{"compound": "five-coordinate site of ScF3(100)", "system": "reaction Sc* + 3 F* + THF(g) → Sc vacancy + ScF3(THF)(g) at a top Sc atom (originally bonded to 5 F), 1.62 nm^2 surface supercell", "method": "r2SCAN+rVV10", "remark": "not checked against measurements; includes a rearrangement of the surface; the vacancy's form may be peculiar to r2SCAN+rVV10", "overall ΔE per removed atom [eV]": 3.88}
{"compound": "Os2Al3", "space_group": "I4/mmm", "system": "free-standing 0.77 nm diameter [110] nanowire, 15 atoms per repeat, as Al9Os6, 300 K, current along the wire", "method": "RPBE on rescaled r2SCAN geometries", "remark": "not checked against measurements", "ballistic electrical conductance for a chemical potential shift of -0.2 eV [G₀]": 5.75, "ballistic electrical conductance for a chemical potential shift of -0.1 eV [G₀]": 5.92, "ballistic electrical conductance for a chemical potential shift of +0.1 eV [G₀]": 4.65, "ballistic electrical conductance for a chemical potential shift of +0.2 eV [G₀]": 2.89}
{"compound": "otherwise clean GaP(001) with the 2×4 mixed-dimer reconstruction", "system": "reaction H2(g) + Cl* → H* + HCl(g) (exchange with a surface group; the molecule's H atom bonds to the surface group's Cl atom, and the rest of the molecule stays on the surface) at a surface Ga atom, a neighbouring P is H-terminated, 2.36 nm² supercell", "method": "transition-state theory on rev-vdW-DF2//r2SCAN+rVV10", "remark": "not checked against measurements", "common logarithm of the reaction rate in s⁻¹ per open site under 1 Torr of reactant gas at 400 °C": -5.1, "common logarithm of the reaction rate in s⁻¹ per open site under 1 Torr of reactant gas at 550 °C": -3.5, "common logarithm of the reaction rate in s⁻¹ per open site under 1 Torr of reactant gas at 700 °C": -2.5}
{"compound": "0°-aligned GaS bilayer with one layer shifting laterally from AbbA BccB to AbbA CaaC registry", "system": "biaxially strained by +2%, stacking written from the bottom layer up, anion sites capitalized", "method": "r2SCAN+rVV10", "remark": "not checked against measurements; the shear stress is rough", "maximum interlayer shear stress [MPa]": 306}
{"compound": "MoC", "space_group": "P-6m2", "system": "interstitial Zn", "method": "RPBE on r2SCAN geometries", "remark": "not checked against measurements", "E_sol(Zn) vs. bulk Zn [eV]": 6.75}
{"compound": "Co(CO)4 adsorbed on Al/Co-terminated CoAl(110) precovered with 4.4 CO per nm²", "system": "0.91 nm² cell", "method": "r2SCAN+rVV10//rev-vdW-DF2", "remark": "the same calculation in rev-vdW-DF2 missed its lab check on clean surfaces; an adsorbed state may be short-lived; it may split as it lands; the slab's lower magnetic state isn't used", "binding energy to the surface (negative if bound) [eV]": -3.85, "ΔΔE_ads vs. clean surface (positive = weaker binding) [eV]": 0.22}
{"compound": "4H-silicon carbide", "space_group": "P6_3mc", "system": "pair made of substitutional vanadium on the Si site and interstitial H, 4H polytype, charge -1, spin 1/2, on the hexagonal site of Si, about Cs symmetry, nucleus: Si with 4 C at 1.84 to 1.89 Å, 3.13 Å from the atom with the most spin, mean of 2 alike", "method": "r2SCAN on HSE06 geometries", "local spin population from Voronoi analysis [electrons]": 0.008}
{"compound": "bare GaN(10-10)", "system": "etch step *GaCl + Cl2(g) → *GaCl-Cl + Cl (on 1 N), where Cl is shared with Ga (Cl2 splitting its Cl-Cl bond; once the site has reacted with 1 Cl2), 0.99 nm² cell", "method": "r2SCAN+rVV10", "remark": "the saddle covers only a later part of the step", "Bader charge of the reacting Ga atom at the transition state [e]": 1.67, "Bader charge of the reacting N atom at the transition state [e]": -1.15}
{"compound": "monoclinic hafnium oxide", "system": "Lu-Sn pair (Lu_Hf–Sn_Hf), charge 0, spin 1/2, about C1 symmetry, nucleus: O with 1 Sn at 2.01 Å, 1 Hf at 2.10 Å, 1 O at 2.24 Å and 1 Lu at 2.39 Å, 2.24 Å from the atom with the most spin", "method": "r2SCAN on HSE06 geometries", "remark": "in a test radical the isotropic part was over 25% off the all-electron value", "isotropic ¹⁷O hyperfine constant A_iso [MHz]": -56.6, "¹⁷O anisotropic hfi parameter (A∥ − a)/2 [MHz]": -58.1}
{"compound": "Si vacancy with added H near the interface of SiO2 on Si(001) (model 3)", "system": "in the silicon, 3.4 Å away from interface 1", "method": "r2SCAN meta-GGA", "remark": "one site in one model; a nearby site is lower; a lower state of another sort isn't counted; includes a wider rearrangement of the stack; its rebonding leaves an atom further out short of a bond; not checked against measurements", "H binding energy for a Fermi level at the top of the Si valence band, measured from interstitial H lying 8.3 Å into the Si (positive means bound) [eV]": 1.74}
{"compound": "Sn diffusion along the coincidence interface of Rh(111) with Si-terminated 3C-SiC(111)", "system": "matched at 4:3 surface cells, rotated by 30°, SiC strained by 0.7% and 0.7%", "method": "RPBE", "remark": "the same calculation in r2SCAN missed its lab check; an idealized interface", "E_seg relative to the most stable bulk Rh site (negative = bound) [eV]": -0.12}
{"compound": "phosphorus at the coincidence-lattice interface of molybdenum (110) with the (0001) face of β-phase Si3N4", "system": "A = 1.05 nm² per solute, coincidence lattice of 15:2 surface meshes, azimuthal rotation 19.5°, Si3N4 strained by 3.6% and 1.5%", "method": "r2SCAN meta-GGA", "remark": "this method missed its lab check; an idealized interface, with no sites tried inside the Si3N4; the fracture surfaces are metastable; may not be fully relaxed; the parted face has a broken bond, near which the guest sits; includes a transfer of charge that parted faces wouldn't have", "Rice-Wang change in work of separation per solute atom, solute on the Si3N4 fracture surface (negative if embrittling) [eV]": 0.61}
{"compound": "a-InGaZnO (In:Ga:Zn = 1:3:2)", "system": "Zn atom (bonded to 4 O; 2.36 Å from the defect) at an O vacancy with one H 3.8 Å away (charge -1; as H on metal; the missing O was bonded to 3 Ga; the metals nearest to the vacant site are Ga at 1.4 Å, In at 2.1 Å, Zn at 2.4 Å, Ga at 3.3 Å and Ga at 3.4 Å)", "method": "HSE06 on r2SCAN geometries", "remark": "such values missed their lab check; a learned potential made the glass; metals trap two of the electrons, and in HSE06 such forms are almost never as stable as charge +1", "C_Q(⁶⁷Zn) [MHz]": -19.0}
{"compound": "activated complex of the gas-phase oxygen transfer RuH2(PF3)3 + N2O → RuH2(O)(PF3)3 + N2", "system": "elementary step 2/2, S = 1 spin surface", "method": "ωB97X-D3(BJ)", "interatomic distance R(N-O) for the bond cleaved during the reaction [Å]": 1.47, "N-O Mayer bond order (bond broken by the reaction)": 0.82, "ruthenium–oxygen distance for the bond that the reaction forms [Å]": 2.02, "MBO(Ru–O) for the bond formed during the reaction": 0.71}
{"compound": "addition reaction WOCl4 + HCOOH → W(HCOO)(OH)Cl4 in the gas phase", "method": "CCSD(T)//ωB97X-D3(BJ)", "remark": "not checked against measurements; its basis overbinds saddles with such heavy atoms, so the barrier is probably too low", "ΔH‡ (298 K, singlet path, vs. separated reactants) [kJ/mol]": 61.2}
{"compound": "zinc-blende GaAs", "space_group": "F-43m", "system": "interstitial Ir, charge +2, spin 1/2, about Cs symmetry, nucleus: As with 4 Ga at 2.45 to 2.46 Å, 6.19 Å from the atom with the most spin, mean of 2 alike", "method": "r2SCAN on HSE06 geometries", "quadrupole coupling constant e²qQ/h of ⁷⁵As [MHz]": 9.52, "local spin population from Voronoi analysis [electrons]": 0.020}
{"compound": "CH3 adsorbed on Al-terminated RuAl(100) precovered with 2.5 acac per nm²", "system": "1.61 nm² cell, acac: acetylacetonate", "method": "RPBE//rev-vdW-DF2", "remark": "the same calculation in rev-vdW-DF2 missed its lab check on clean surfaces", "binding energy to the surface (negative if bound) [eV]": -1.87}
{"compound": "a single Cu adatom at a B step (with a triangular microfacet) of Pd(111)", "method": "transition-state theory on r2SCAN+rVV10 with PBEsol's prefactor", "remark": "this method missed its lab check on barriers; the slab's magnetism may be an artefact; only a scale, as the barrier is under 3 kT", "terrace diffusion hop rate per path at 250 °C [s⁻¹]": 1.7e+11, "terrace diffusion hop rate per path at 400 °C [s⁻¹]": 3e+11}
{"compound": "a-InGaZnO (In:Ga:Zn = 2:1:1)", "system": "O atom (of a hydroxyl; neighbours Zn at 2.10 Å (which has 4 O), In at 2.21 Å (5 O), In at 2.28 Å (5 O); H at 1.007 Å; 1.01 Å from the defect) at interstitial H (charge +1; as a hydroxyl; nearest metals Ga at 2.5 Å, Zn at 2.6 Å, In at 2.7 Å, Zn at 2.8 Å and In at 3.0 Å), broadening of 1 eV, energy axis shifted so the ZnO peak matches experiment", "method": "r2SCAN with half a core hole", "remark": "such values missed their lab check; a learned potential made the glass; includes a lasting rearrangement of the glass", "O K-edge absorption onset at a cross section of 0.25 Mb [eV]": 532.68, "O K-edge XAS centroid (528–548 eV) [eV]": 540.10, "1st peak energy in O K-XANES (of 3 peaks) [eV]": 534.1, "E_peak (O K-edge XAS, 2nd of 3 peaks) [eV]": 541.3, "photon energy at the 3rd of 3 O K-edge absorption maxima [eV]": 545.5}
{"compound": "the aqueous cleavage of the Si-N bond of Si(NH2)F2-N(SiH3)2 (a cluster model of silicon nitride) by H2PO4⁻", "system": "3 further explicit waters, etchant at 1 mol/L, associative path", "method": "r2SCAN-D4/SMD//B3LYP-D4", "remark": "this method missed its lab check; the change with temperature is unreliable; rough, as its top isn't a saddle; ωB97M-V's Si-N barriers are far below those from measured etch rates", "log10 of the reaction rate per bond in 1/s from the Eyring equation at 80 °C with 1 M etchant": 7.4, "log10 of the reaction rate per bond in 1/s from the Eyring equation at 160 °C with 1 M etchant": 6.6}
{"compound": "clean InP(110) slab", "system": "reaction H2O(g) → OH* + H* (dissociative adsorption; OH goes to the In atom and H to the P atom) at two top atoms that face each other across a trough (bare In and bare P), slab area 1.47 nm² per cell", "method": "rev-vdW-DF2//r2SCAN+rVV10", "remark": "not checked against measurements", "E(pre-reaction complex) − E(surface) − E(gas-phase reactant) [eV]": -0.85, "ΔE_rxn (separated reactants → product) [eV]": -0.18}
{"compound": "non-polar orthorhombic (Pbcn) HfO2 with Y on 3.12% of the cation sites and H on 1.56% of the anion sites", "system": "stress-free, one quasi-random Hf31YO63H cell", "method": "HSE06 on r2SCAN+rVV10 geometries", "remark": "not checked against measurements", "highest occupied level relative to that of the polar Pca2_1 phase, aligned at the anions [eV]": -0.34, "ΔE_CBM vs polar Pca21 phase (anion alignment) [eV]": 0.12}
{"compound": "HfF4(100) plus one HfF4 unit", "system": "reaction HfH3* + F* + SiH4(g) → HfH4* + SiH3F(g) at the added Hf atom (originally bonded to 6 F), 1.52 nm^2 surface supercell", "method": "ωB97M-V//r2SCAN+rVV10", "remark": "not checked against measurements", "energy change on ligand uptake [eV]": 0.35}
{"compound": "amorphous In-Ga oxide (In:Ga = 1:2)", "system": "metal with a share of the trapped electrons at an O vacancy (charge 0)", "method": "LAK ΔSCF on r2SCAN geometries", "remark": "not checked against measurements; a learned potential made the glass; some sites may ionize in a larger cell; some sites include a lasting rearrangement of the glass", "mean shift in In 3d core-electron binding energy (ΔCEBE) across 25 sites where the atom is indium, measured from that element's average in the defect-free film [eV]": -0.33, "lowest In 3d chemical shift from the mean indium binding energy in the defect-free film (25 sites where the atom is indium) [eV]": -1.15, "In 3d binding energy minus its mean over In atoms in the defect-free film, highest of 25 sites where the atom in question is In [eV]": 0.04, "1σ width of the In 3d core-level shift (CLS) distribution for the 25 sites where that species is In [eV]": 0.33, "avg. ΔBE(In 3d) (5 sites bonded to 3 O, vs. mean In BE of the defect-free film) [eV]": -0.13, "avg. ΔBE(In 3d) (14 sites bonded to 4 O, vs. mean In BE of the defect-free film) [eV]": -0.40}
{"compound": "amorphous In-Ga oxide (In:Ga = 1:1)", "system": "O atom (bonded to 3 In; 3.49 Å from the defect) at an O vacancy with one H 3.7 Å away (charge -1; as H on metal; the missing O was bonded to 1 In and 2 Ga; the metals nearest to the vacant site are In at 1.5 Å, In at 2.0 Å, In at 2.4 Å, In at 3.3 Å and Ga at 3.3 Å)", "method": "LAK on r2SCAN geometries", "remark": "such values missed their lab check; a learned potential made the glass; it may ionize in a larger cell; metals trap two of the electrons, and in HSE06 such forms are almost never as stable as charge +1", "¹⁷O quadrupolar coupling constant C_Q [MHz]": 5.17}
{"compound": "diffusion of the substitutional Sn–V_Ni complex along the [1-10]-axis Σ3 (112) symmetric tilt grain boundary of NiAl (CsCl type)", "method": "RPBE", "remark": "not checked against measurements", "segregation energy relative to the same defect in bulk NiAl (negative = favourable) [eV]": -1.21}
{"compound": "diamond (110) face with all other surface sites capped by H atoms", "system": "reaction NH3(g) → NH2* + H* (dissociative adsorption) at two bonded surface atoms (bare C and bare C), periodic surface cell, 1.07 nm²", "method": "HSE06-D3(BJ)//r2SCAN+rVV10", "remark": "r2SCAN+rVV10 missed its lab check on barriers", "Ea (relative to the adsorbed state) [eV]": 1.16, "saddle-point energy relative to the separated reactants [eV]": 0.92, "barrier for the reverse reaction [eV]": 3.06}
{"compound": "α-cristobalite SiO2(101) with 4.9 single silanols per nm²", "system": "band of the antisymmetric C-H stretch of CH3 bonded to C (6 modes per cell) at the reacting site after the step O-HfCl3* + tBuOH → O-HfCl2(OtBu)* + HCl (earlier: HfCl4 binds at O-H and loses Cl as HCl), 1.6 nm² cell", "method": "r2SCAN+rVV10", "remark": "not checked against measurements; the product may have lower forms", "out-of-plane IR intensity per cell [km/mol]": 22}
{"compound": "Na2Si2O5 in non-crystalline form", "system": "one H2 molecule, at one cell's bottleneck, in a ring of 2 Na, 4 Si and 6 O atoms, centred 2.25 Å from the nearest atom of the undisturbed glass, closest contact H to O 2.10 Å", "method": "r2SCAN on r2SCAN+rVV10 geometries", "remark": "not checked against measurements; a learned potential made the glass; one of the path's saddles is unconfirmed, so the barrier may be too low", "permeation activation energy EP (maximum along the most favorable pathway through the glass, measured from the free gas) [eV]": 0.51, "percolation barrier for diffusion through the glass, measured from the deepest site [eV]": 0.61}
{"compound": "gaseous WO2(NEtMe)2", "system": "name: bis(ethylmethylamido)dioxotungsten", "method": "binary-encounter-Bethe (BEB) theory on G0W0 levels//ωB97X-D3(BJ)", "remark": "not checked against measurements", "electron-impact ionisation rate coefficient for Maxwellian electrons at kT = 2 eV [m³/s]": 6.7e-16, "electron-impact ionisation rate coefficient for Maxwellian electrons at kT = 3 eV [m³/s]": 5.5e-15, "electron-impact ionisation rate coefficient for Maxwellian electrons at kT = 5 eV [m³/s]": 3.7e-14, "electron-impact ionisation rate coefficient for Maxwellian electrons at kT = 10 eV [m³/s]": 2e-13}
{"compound": "bare (001) surface of the monoclinic polymorph of ZrO2", "system": "ordered monolayer of the phosphonic acid C12H27O3P (R-PO(OH)2 → RPO3H* + H*, R = dodecyl, H* on a surface anion)", "method": "optB88-vdW on rev-vdW-DF2 geometries", "remark": "not checked against measurements; the surface may rebuild to a lower form; a small difference, which magnifies errors; at one density or more, includes a rearrangement of the surface; at one density or more, protons moved, so the layer isn't quite the equation's product", "ΔE per added molecule (2.48 → 3.73 molecules/nm², ΔE < 0 favorable) [eV]": -4.3}
{"compound": "titanium disilicide", "space_group": "Cmcm", "system": "cleavage along the (010) plane, C49-type cell (a < c < b), separation between atomic layers spaced 1.57 Å, both cleaved surfaces exposing Si", "method": "r2SCAN+rVV10 on r2SCAN geometries", "remark": "not checked against measurements", "ideal work of separation to form two surfaces relaxed with (1×1) periodicity [J m⁻²]": 4.07, "unrelaxed cleavage energy (total for both faces) [J m⁻²]": 4.16, "σ_max of the rigid traction–separation curve (estimated at the r²SCAN peak position) [GPa]": 29.7}